W₅NbRh₂ in P-4m2 was studied in r2SCAN+SOC, where its atomic volume equals 16 Å³/atom.